Simulation summary

amorphous indium-zinc oxide (1:5 In:Zn), O atom (bonded to 4 Zn; 3.04 Å from the defect) at an O vacancy holding two H (charge +2; as one H on metal and a hydroxyl; the missing O was bonded to 1 In and 3 Zn; nearest metals Zn at 1.9 Å, Zn at 2.2 Å, In at 2.3 Å, Zn at 2.8 Å and Zn at 3.1 Å) | HSE06 on r2SCAN geometries (remark: such values missed their lab check; a learned potential made the glass) | quadrupole coupling C_Q of ¹⁷O 2.45 MHz
a-InGaZnO (In:Ga:Zn = 5:1:6), O atom (bonded to 4 Zn; 3.14 Å from the defect) at interstitial H (charge +1; as a hydroxyl; nearest metals Zn at 2.4 Å, Zn at 2.4 Å, In at 2.5 Å, Zn at 2.8 Å and In at 2.9 Å) | LAK on r2SCAN geometries (remark: such values missed their lab check; a learned potential made the glass; the sign means little, as η is near 1) | quadrupole coupling C_Q of ¹⁷O 2.15 MHz
low-density a-InGaZnO4 model with ρ = 5.24 g·cm⁻³, O atom (bonded to 1 In, 1 Ga and 1 Zn; 3.79 Å from the defect) at an O vacancy (charge 0; the missing O was bonded to 1 Ga and 2 Zn; nearest metals Ga at 1.6 Å, Zn at 1.7 Å, Zn at 2.1 Å, Zn at 2.9 Å and Ga at 3.0 Å) | HSE06 on r2SCAN geometries (remark: such values missed their lab check; a learned potential made the glass; includes a lasting rearrangement of the glass) | quadrupole coupling C_Q of ¹⁷O 3.92 MHz
amorphous indium-zinc oxide (1:2 In:Zn), O atom (bonded to 2 In and 2 Zn; 3.50 Å from the defect) at an O vacancy holding two H (charge +2; as one H on metal and a hydroxyl; the missing O was bonded to 2 In and 2 Zn; nearest metals Zn at 2.0 Å, In at 2.1 Å, In at 2.6 Å, Zn at 3.0 Å and Zn at 3.0 Å) | LAK on r2SCAN geometries (remark: such values missed their lab check; a learned potential made the glass) | quadrupole coupling C_Q of ¹⁷O 6.00 MHz
a-InGaZnO (In:Ga:Zn = 2:2:1), O atom (bonded to 2 Ga and 1 Zn at 1.82 to 1.99 Å), defect-free, quenched sample 2 | HSE06 on r2SCAN geometries (remark: such values missed their lab check; a learned potential made the glass) | quadrupole coupling C_Q of ¹⁷O 5.40 MHz
amorphous-phase Ga2O3, O atom (bonded to 3 Ga; 3.07 Å from the defect) at interstitial H (charge +1; as a hydroxyl; nearest metals Ga at 2.3 Å, Ga at 2.3 Å, Ga at 2.8 Å, Ga at 2.8 Å and Ga at 3.2 Å) | LAK on r2SCAN geometries (remark: such values missed their lab check; a learned potential made the glass) | quadrupole coupling C_Q of ¹⁷O 5.33 MHz
amorphous In-Ga-Zn oxide (In:Ga:Zn = 1:4:1), O atom (bonded to 3 Ga; 3.79 Å from the defect) (the 2nd highest in coupling of 3 such) at interstitial H (charge -1; as a hydroxyl; nearest metals Ga at 2.4 Å, In at 2.4 Å, Ga at 2.6 Å, Ga at 2.7 Å and Ga at 3.3 Å) | HSE06 on r2SCAN geometries (remark: such values missed their lab check; a learned potential made the glass; metals trap two of the electrons, and in HSE06 such forms are almost never as stable as charge +1; includes a lasting rearrangement of the glass) | quadrupole coupling C_Q of ¹⁷O 5.32 MHz
a-InGaZnO (In:Ga:Zn = 10:1:1), O atom (bonded to 3 In at 2.01 to 2.17 Å), defect-free, quenched sample 3 | DFT-r2SCAN (remark: such values missed their lab check; a learned potential made the glass) | quadrupole coupling C_Q of ¹⁷O 5.40 MHz | field-gradient asymmetry η 0.62
amorphous In-Ga-Zn oxide (In:Ga:Zn = 1:3:2), O atom (bonded to 2 Ga and 1 Zn; 2.62 Å from the defect) at an O vacancy holding one H (charge -1; as H on metal; the missing O was bonded to 2 Ga and 1 Zn; nearest metals Zn at 1.2 Å, Ga at 1.8 Å, Ga at 2.2 Å, Zn at 3.1 Å and Zn at 3.6 Å) | LAK on r2SCAN geometries (remark: such values missed their lab check; a learned potential made the glass; metals trap two of the electrons, and in HSE06 such forms are almost never as stable as charge +1; includes a lasting rearrangement of the glass) | quadrupole coupling C_Q of ¹⁷O 3.03 MHz
a-InGaZnO (In:Ga:Zn = 1:3:6), O atom (bonded to 1 In, 1 Ga and 2 Zn at 1.81 to 2.49 Å), defect-free, quenched sample 4 | HSE06 on r2SCAN geometries (remark: such values missed their lab check; a learned potential made the glass) | quadrupole coupling C_Q of ¹⁷O -2.14 MHz
amorphous indium-zinc oxide (1:1 In:Zn), O atom (bonded to 4 In at 2.10 to 2.26 Å), defect-free, quenched sample 4 | DFT-r2SCAN (remark: such values missed their lab check; a learned potential made the glass) | quadrupole coupling C_Q of ¹⁷O 2.55 MHz | field-gradient asymmetry η 0.72
amorphous In-Ga oxide (In:Ga = 3:1), O atom (bonded to 4 In; to 4 In and 1 Ga without the defect; 3.04 Å from the defect) at interstitial H (charge -1; as a hydroxyl; nearest metals Ga at 2.5 Å, Ga at 2.5 Å, In at 2.5 Å, In at 2.6 Å and In at 2.7 Å) | HSE06 on r2SCAN geometries (remark: such values missed their lab check; a learned potential made the glass; metals trap two of the electrons, and in HSE06 such forms are almost never as stable as charge +1) | quadrupole coupling C_Q of ¹⁷O 4.18 MHz
a-InGaZnO (In:Ga:Zn = 2:1:1), O atom (of a hydroxyl; neighbours Ga at 1.95 Å (which has 5 O), Ga at 1.99 Å (6 O), Zn at 2.38 Å (5 O); H at 0.973 Å; 0.97 Å from the defect) at an O vacancy holding two H (charge +2; as one H on metal and a hydroxyl; the missing O was bonded to 4 In; nearest metals In at 2.0 Å, In at 2.3 Å, In at 2.4 Å, In at 2.7 Å and In at 3.6 Å) | LAK on r2SCAN geometries (remark: such values missed their lab check; a learned potential made the glass) | quadrupole coupling C_Q of ¹⁷O -6.35 MHz | field-gradient asymmetry η 0.47
a-InGaZnO (In:Ga:Zn = 1:2:1), O atom (bonded to 1 In and 2 Ga; to 1 In and 3 Ga without the defect; 3.52 Å from the defect) at interstitial H (charge -1; as a hydroxyl; nearest metals Ga at 2.5 Å, Ga at 2.6 Å, Zn at 2.6 Å, In at 2.8 Å and Ga at 2.8 Å) | HSE06 on r2SCAN geometries (remark: such values missed their lab check; a learned potential made the glass; it may ionize in a larger cell; metals trap two of the electrons, and in HSE06 such forms are almost never as stable as charge +1) | quadrupole coupling C_Q of ¹⁷O 5.20 MHz
a-InGaZnO (In:Ga:Zn = 4:2:3), O atom (bonded to 1 In, 2 Ga and 1 Zn; 2.98 Å from the defect) at interstitial H (charge -1; as H on metal; nearest metals Zn at 1.6 Å, Zn at 2.0 Å, Ga at 2.5 Å, In at 3.2 Å and In at 3.2 Å) | HSE06 on r2SCAN geometries (remark: such values missed their lab check; a learned potential made the glass; usually not the lowest form at this charge) | quadrupole coupling C_Q of ¹⁷O 3.13 MHz
amorphous In-Ga-Zn oxide (In:Ga:Zn = 3:1:1), O atom (bonded to 1 In, 1 Ga and 1 Zn at 1.84 to 2.21 Å), defect-free, quenched sample 3 | LAK on r2SCAN geometries (remark: such values missed their lab check; a learned potential made the glass) | quadrupole coupling C_Q of ¹⁷O 4.19 MHz
a-InGaZnO (In:Ga:Zn = 2:1:2), O atom (bonded to 1 In and 3 Zn at 1.91 to 2.15 Å), defect-free, quenched sample 3 | DFT-r2SCAN (remark: such values missed their lab check; a learned potential made the glass; the sign means little, as η is near 1) | quadrupole coupling C_Q of ¹⁷O 2.49 MHz | field-gradient asymmetry η 0.90
amorphous-phase In2O3, O atom (bonded to 4 In; 2.64 Å from the defect) at interstitial H (charge -1; as a hydroxyl; nearest metals In at 2.5 Å, In at 2.5 Å, In at 2.6 Å, In at 2.8 Å and In at 2.8 Å) | HSE06 on r2SCAN geometries (remark: such values missed their lab check; a learned potential made the glass; it may ionize in a larger cell; metals trap two of the electrons, and in HSE06 such forms are almost never as stable as charge +1; includes a lasting rearrangement of the glass) | quadrupole coupling C_Q of ¹⁷O -3.91 MHz
a-InGaZnO (In:Ga:Zn = 4:1:1), O atom (bonded to 2 In and 1 Zn at 1.93 to 2.08 Å), defect-free, quenched sample 1 | LAK on r2SCAN geometries (remark: such values missed their lab check; a learned potential made the glass) | quadrupole coupling C_Q of ¹⁷O 4.64 MHz
amorphous In-Ga-Zn oxide (In:Ga:Zn = 3:2:1), O atom (bonded to 1 In and 2 Ga; 2.78 Å from the defect) at interstitial H (charge -1; as H on metal; nearest metals Ga at 1.6 Å, In at 2.5 Å, In at 2.7 Å, Ga at 3.2 Å and Ga at 3.3 Å) | DFT-r2SCAN (remark: such values missed their lab check; a learned potential made the glass; usually not the lowest form at this charge; includes a lasting rearrangement of the glass) | quadrupole coupling C_Q of ¹⁷O 5.02 MHz | field-gradient asymmetry η 0.37
amorphous In-Ga oxide (In:Ga = 1:2), O atom (bonded to 2 In and 1 Ga at 1.91 to 2.23 Å), defect-free, quenched sample 1 | r2SCAN with semicore states (remark: such values missed their lab check; a learned potential made the glass) | quadrupole coupling C_Q of ¹⁷O 4.94 MHz
amorphous gallium-zinc oxide (1:2 Ga:Zn), O atom (bonded to 3 Ga at 1.83 to 2.08 Å), defect-free, quenched sample 1 | LAK on r2SCAN geometries (remark: such values missed their lab check; a learned potential made the glass) | quadrupole coupling C_Q of ¹⁷O 4.94 MHz
amorphous gallium-zinc oxide (1:5 Ga:Zn), O atom (bonded to 4 Zn; 2.34 Å from the defect) at an O vacancy (charge 0; the missing O was bonded to 4 Zn; nearest metals Zn at 1.5 Å, Zn at 1.6 Å, Zn at 2.3 Å, Zn at 2.4 Å and Zn at 3.6 Å) | LAK on r2SCAN geometries (remark: such values missed their lab check; a learned potential made the glass) | quadrupole coupling C_Q of ¹⁷O -2.18 MHz
amorphous In-Ga oxide (In:Ga = 1:1), O atom (bonded to 1 In and 2 Ga; to 1 In and 3 Ga without the defect; 2.02 Å from the defect) at an O vacancy (charge +2; the missing O was bonded to 1 In and 2 Ga; nearest metals Ga at 1.9 Å, In at 2.5 Å, Ga at 2.7 Å, In at 3.4 Å and Ga at 3.5 Å) | HSE06 on r2SCAN geometries (remark: such values missed their lab check; a learned potential made the glass; includes a lasting rearrangement of the glass) | quadrupole coupling C_Q of ¹⁷O 4.28 MHz
amorphous gallium-zinc oxide (2:1 Ga:Zn), O atom (bonded to 3 Ga; 3.89 Å from the defect) at interstitial H (charge -1; as a hydroxyl; nearest metals Ga at 2.5 Å, Ga at 2.5 Å, Zn at 2.9 Å, Ga at 3.0 Å and Ga at 3.2 Å) | DFT-r2SCAN (remark: such values missed their lab check; a learned potential made the glass; metals trap two of the electrons, and in HSE06 such forms are almost never as stable as charge +1; includes a lasting rearrangement of the glass) | quadrupole coupling C_Q of ¹⁷O 4.91 MHz | field-gradient asymmetry η 0.41
a-InGaZnO (In:Ga:Zn = 1:1:2), O atom (bonded to 1 In and 2 Zn; 2.99 Å from the defect) at interstitial H (charge +1; as a hydroxyl; nearest metals Zn at 2.2 Å, Zn at 2.5 Å, In at 2.6 Å, In at 2.8 Å and In at 2.8 Å) | LAK on r2SCAN geometries (remark: such values missed their lab check; a learned potential made the glass) | quadrupole coupling C_Q of ¹⁷O 5.52 MHz